Compound  Symmetry  Functional  Volume per atom [A^3/atom]
CoCuAl12  Cmmm, No. 65  PET-OMat-S (machine-learned potential)  15.2
NiCu4  I4/m  DFT (PBEsol)  11.1
LaRu2B2  Fddd  PET-OMAD-S (machine-learned potential)  14.8
Pd5Au4Ag2  P-1, No. 2  SevenNet-l3i5 (machine-learned potential)  16.8